DFT results

[r2SCAN] CoNiSi4 (P4/mmm): ρ = 5.04 g/cm³, energy relative to competing phases = -27 meV per atom, cohesive energy = 5.09 eV per atom, density of states at the Fermi energy = 0.17 per eV per atom